CCSD(T)//ωB97X-D3(BJ) gives gaseous SbMe3 (name: trimethylantimony) (remark: not checked against measurements) a vertical ionization energy of 8.40 eV and an adiabatic ionization energy of 7.91 eV.

ωB97M-V//ωB97X-D3(BJ) predicts that gaseous RhOF2 (name: difluorooxorhodium) (remark: not checked against measurements) has a vertical ionization energy of 11.68 eV and an adiabatic electron affinity of 3.28 eV.

CCSD(T)//ωB97X-D3(BJ) predicts that gaseous c-Si5H10 (name: cyclopentasilane) has a vertical ionization energy of 9.44 eV, an adiabatic ionization energy of 8.85 eV and an adiabatic electron affinity of 0.28 eV.

PBE0-D3(BJ)//ωB97X-D3(BJ) predicts that gaseous CClI2 (name: chlorodiiodomethyl radical) (remark: not checked against measurements) has a vertical ionization energy of 7.76 eV, a vertical electron affinity of 1.06 eV, an adiabatic electron affinity of 2.18 eV and an anion vertical detachment energy of 3.03 eV.

r²SCAN-D4//ωB97X-D3(BJ) predicts that gaseous LaH(vinyl)2 (name: hydridodivinyllanthanum) (remark: not checked against measurements) has a vertical ionization energy of 7.87 eV, an adiabatic ionization energy (the cation is rearranged) of 4.78 eV, a vertical electron affinity of 0.50 eV, an adiabatic electron affinity of 0.58 eV and an anion vertical detachment energy of 0.67 eV.

r²SCAN-D4//ωB97X-D3(BJ) gives gaseous HfCpMe2 (name: (cyclopentadienyl)dimethylhafnium) (remark: not checked against measurements) a vertical ionization energy of 6.31 eV, an adiabatic ionization energy of 5.96 eV, a vertical electron affinity of 0.16 eV, an adiabatic electron affinity of 0.25 eV and an anion vertical detachment energy of 0.29 eV.

ωB97M-V//ωB97X-D3(BJ) predicts that gaseous PdCp(allyl) (name: (allyl)(cyclopentadienyl)palladium) (remark: not checked against measurements) has a vertical ionization energy of 7.17 eV, an adiabatic ionization energy of 6.90 eV, an adiabatic electron affinity (the anion is rearranged) of 0.50 eV and an anion vertical detachment energy (the anion is rearranged) of 1.43 eV.

r²SCAN-D4//ωB97X-D3(BJ) predicts that gaseous SnMe2(CF3) (name: dimethyl(trifluoromethyl)tin) (remark: not checked against measurements) has a vertical ionization energy of 8.07 eV, an adiabatic ionization energy of 7.19 eV, a vertical electron affinity of 1.50 eV, an adiabatic electron affinity of 2.26 eV and an anion vertical detachment energy of 2.65 eV.

r²SCAN-D4//ωB97X-D3(BJ) gives gaseous Hf(NMe2)2(OMe) (name: bis(dimethylamido)(methoxo)hafnium) (remark: not checked against measurements) a vertical ionization energy of 5.79 eV, an adiabatic ionization energy of 5.48 eV, a vertical electron affinity of 0.06 eV, an adiabatic electron affinity of 0.08 eV and an anion vertical detachment energy of 0.24 eV.

B2GP-PLYP-D3(BJ)//ωB97X-D3(BJ) predicts that gaseous CrH2 (name: chromium dihydride) (remark: not checked against measurements) has a vertical ionization energy of 8.80 eV, an adiabatic ionization energy (the cation is rearranged) of 6.14 eV, a vertical electron affinity of 0.54 eV, an adiabatic electron affinity of 1.31 eV and an anion vertical detachment energy of 1.60 eV.

PBE0-D3(BJ)//ωB97X-D3(BJ) gives gaseous AlMe2(SH) (name: dimethyl(sulfanyl)aluminium) (remark: not checked against measurements) a vertical ionization energy of 9.60 eV, an adiabatic ionization energy of 9.09 eV, an adiabatic electron affinity of 0.26 eV and an anion vertical detachment energy of 1.12 eV.

B2GP-PLYP-D3(BJ)//ωB97X-D3(BJ) predicts that gaseous SiH2(OMe) (name: dihydrido(methoxo)silicon) (remark: not checked against measurements) has a vertical ionization energy of 8.02 eV, an adiabatic ionization energy of 6.93 eV, a vertical electron affinity of 0.46 eV, an adiabatic electron affinity of 1.17 eV and an anion vertical detachment energy of 1.88 eV.

PBE0-D3(BJ)//ωB97X-D3(BJ) gives gaseous MoSF3 (name: trifluorosulfidomolybdenum) (remark: not checked against measurements) a vertical ionization energy of 8.99 eV, an adiabatic ionization energy of 8.59 eV, a vertical electron affinity of 2.04 eV, an adiabatic electron affinity of 2.57 eV and an anion vertical detachment energy of 3.08 eV.

PBE0-D3(BJ)//ωB97X-D3(BJ) predicts that gaseous CaMe (name: methylcalcium) (remark: not checked against measurements) has a vertical ionization energy of 5.52 eV, an adiabatic ionization energy of 5.49 eV, a vertical electron affinity of 0.80 eV, an adiabatic electron affinity of 0.84 eV and an anion vertical detachment energy of 0.83 eV.

r²SCAN-D4//ωB97X-D3(BJ) gives gaseous GaMe2(NC4H8) (name: dimethyl(pyrrolidino)gallium) (remark: this method's mean absolute error is over its lab check's limit) a vertical ionization energy of 7.60 eV.

r²SCAN-D4//ωB97X-D3(BJ) predicts that gaseous Mo(CO)5(PH3) (name: pentacarbonyl(phosphine)molybdenum) (remark: not checked against measurements) has a vertical ionization energy of 8.24 eV, an adiabatic ionization energy of 8.02 eV and a vertical electron affinity of 0.47 eV.

r²SCAN-D4//ωB97X-D3(BJ) predicts that gaseous ZrH3(SH) (name: trihydrido(sulfanyl)zirconium) (remark: not checked against measurements) has a vertical ionization energy of 9.98 eV, an adiabatic ionization energy (the cation is rearranged) of 7.97 eV, a vertical electron affinity of 0.74 eV, an adiabatic electron affinity of 1.19 eV and an anion vertical detachment energy of 1.37 eV.

PBE0-D3(BJ)//ωB97X-D3(BJ) predicts that gaseous TaHCl4 (name: tetrachlorohydridotantalum) (remark: not checked against measurements) has a vertical ionization energy of 10.54 eV, an adiabatic ionization energy of 9.44 eV, a vertical electron affinity of 1.77 eV, an adiabatic electron affinity of 2.09 eV and an anion vertical detachment energy of 2.57 eV.

r²SCAN-D4//ωB97X-D3(BJ) gives gaseous WCl5(C2H4) (name: pentachloro(ethylene)tungsten) (remark: not checked against measurements) a vertical ionization energy of 8.20 eV, an adiabatic ionization energy of 8.09 eV, a vertical electron affinity of 2.88 eV, an adiabatic electron affinity of 3.23 eV and an anion vertical detachment energy of 3.41 eV.

CCSD(T)//ωB97X-D3(BJ) predicts that gaseous SiHMe2 (name: hydridodimethylsilicon) (remark: not checked against measurements) has a vertical ionization energy of 7.70 eV, an adiabatic ionization energy of 6.75 eV, a vertical electron affinity of 0.38 eV and an anion vertical detachment energy of 1.48 eV.

PBE0-D3(BJ)//ωB97X-D3(BJ) gives gaseous Ta(NMe2)3 (name: tris(dimethylamido)tantalum) (remark: not checked against measurements) a vertical ionization energy of 4.87 eV and an adiabatic ionization energy of 4.81 eV.

ωB97M-V//ωB97X-D3(BJ) predicts that gaseous GeMe3 (name: trimethylgermanium) (remark: not checked against measurements) has a vertical ionization energy of 7.24 eV, an adiabatic ionization energy of 6.23 eV, a vertical electron affinity of 0.49 eV, an adiabatic electron affinity of 1.22 eV and an anion vertical detachment energy of 1.72 eV.

CCSD(T)//ωB97X-D3(BJ) predicts that gaseous La(NH2) (name: amidolanthanum) (remark: not checked against measurements; not a one-electron transition, so may not be a spectrum's first strong band) has a vertical ionization energy of 5.49 eV.

ωB97M-V//ωB97X-D3(BJ) predicts that gaseous HfCl(NMe2)3 (name: chlorotris(dimethylamido)hafnium) (remark: not checked against measurements) has a vertical ionization energy of 8.18 eV and an adiabatic ionization energy of 7.47 eV.

PBE0-D3(BJ)//ωB97X-D3(BJ) predicts that gaseous CdF2 (name: cadmium difluoride) has a vertical ionization energy of 12.58 eV.

B2GP-PLYP-D3(BJ)//ωB97X-D3(BJ) gives gaseous In(SH)3 (name: tris(sulfanyl)indium) (remark: not checked against measurements) a vertical ionization energy of 9.74 eV, an adiabatic ionization energy of 9.14 eV, a vertical electron affinity of 0.34 eV, an adiabatic electron affinity of 1.48 eV and an anion vertical detachment energy of 2.51 eV.

PBE0-D3(BJ)//ωB97X-D3(BJ) gives gaseous CH2Br2 (name: dibromomethane) a vertical ionization energy of 10.18 eV.

PBE0-D3(BJ)//ωB97X-D3(BJ) gives gaseous SnH3(NHtBu) (name: (tert-butylamido)trihydridotin) (remark: not checked against measurements) a vertical ionization energy of 8.19 eV and an adiabatic ionization energy of 7.60 eV.

ωB97M-V//ωB97X-D3(BJ) gives gaseous ZnBr2 (name: zinc dibromide) a vertical ionization energy of 10.84 eV.

PBE0-D3(BJ)//ωB97X-D3(BJ) gives gaseous SiClI3 (name: chlorotriiodosilane) a vertical ionization energy of 9.16 eV.

r²SCAN-D4//ωB97X-D3(BJ) predicts that gaseous VOCl2 (name: dichlorooxovanadium) (remark: not checked against measurements) has a vertical ionization energy of 9.85 eV, an adiabatic ionization energy of 9.56 eV, a vertical electron affinity of 2.24 eV, an adiabatic electron affinity of 2.57 eV and an anion vertical detachment energy of 2.89 eV.

PBE0-D3(BJ)//ωB97X-D3(BJ) gives gaseous Zr(SH)3 (name: tris(sulfanyl)zirconium) (remark: not checked against measurements) a vertical ionization energy of 7.33 eV, an adiabatic ionization energy of 6.96 eV, a vertical electron affinity of 1.07 eV, an adiabatic electron affinity (the anion is rearranged) of 3.21 eV and an anion vertical detachment energy (the anion is rearranged) of 4.54 eV.